Computed values

- AgSb$_{2}$F$_{12}$ (space group P-1): vdW-DF2 average DOS within approximately ±0.4 eV of the Fermi level 0.296 states/eV per atom
- Pb$_{7}$S$_{2}$SeTe$_{4}$ (space group R3m): r2SCAN (remark: doubtful: the result may have an error that comes from the set-up or the analysis) average distance from the Pb site to the atoms in its nearest-neighbour shell 3.151 Å
- Rb$_{2}$CuNiCl$_{6}$ (space group P-3m1): WC total magnetic moment per atom 0.10 Bohr magnetons per atom
- Fe$_{6}$Co$_{2}$MnNi (space group I4mm), I4mm ordering, 71% unlike pairs: r2SCAN (remark: doubtful: the cell isn't fully relaxed) theoretical band gap 0.00 eV